First-principles data

When ThRhH6 (space group R-3m) is calculated with r²SCAN, the distance between the nearest rhodium and hydrogen atoms is 1.67 angstrom and the distance between the nearest thorium and hydrogen atoms is 2.48 angstrom.

We ran r²SCAN on Sc2Ti2C3 (space group C2/m) and found that its distance between the nearest titanium and carbon atoms is 2.10 angstrom and its distance between the nearest scandium and carbon atoms is 2.23 angstrom.